First-principles data

formula, space group, case, functional, remark, formation energy [eV]
BiSb3SeTe5, Cm, "neutral missing Te atom (VTe) (site 4 of 5), 30-atom cell, from the pure elements", r2SCAN, doubtful: it includes the strain energy of another functional's geometry, 1.44
ordered AlSe0.5S0.5, R3m, "neutral missing Al atom (VAl) (next to 1 Al and 3 Se), 28-atom cell, from the pure elements", PBE+D3(BJ), -, 2.57
CaCo2P2, I4/mmm, "neutral Ca vacancy, 25-atom cell, from the pure elements", LDA, doubtful: it includes the strain energy of another functional's geometry, 3.56
TaNbW2C4, P3m1, "neutral missing C atom (VC) (next to 3 Nb and 3 W), 32-atom cell, from the pure elements", MACE-MPA-0 (machine-learned potential), -, 0.28
Sn2Si3C4Ge, Cm, "neutral Ge antisite on the Sn site (GeSn) (next to 3 C and 1 Ge), 30-atom cell, from the pure elements", PBE, -, -0.53
GeCrTe3, -, "neutral Te-on-Cr antisite in a sheet, 30-atom cell, from the pure elements", PBEsol, -, 1.08
WVS4, P-6m2, "neutral missing S atom (Va_S) (next to 3 W), 24-atom cell, from the pure elements", rev-vdW-DF2, -, 3.39
titanium dioxide, P6_222, "neutral native O interstitial (O_i), 27-atom cell, O-rich", PBEsol, -, 0.92
Na2Li4InSb, R-3m, "neutral missing In atom (VIn), 32-atom cell, from the pure elements", PET-MAD-S 1.6 (machine-learned potential), -, 1.26
Nb2CN, Pmm2, "neutral missing Nb atom (VNb) (next to 4 C and 2 N), 32-atom cell, from the pure elements", r2SCAN, doubtful: it includes the strain energy of another functional's geometry, 4.42
Ga3P2As, P1, "neutral missing P atom (VP) (site 3 of 4), 24-atom cell, from the pure elements", PET-OMat-S+D3(BJ) (machine-learned potential), -, 3.29
TiPtSi, I-4m2, "neutral Pt antisite on the Ti site (PtTi), under -0.8% of biaxial strain in the (001) plane (on the ordered crystal's own axes), 24-atom cell, from the pure elements", LDA, doubtful: it includes the strain energy of another functional's geometry, 4.04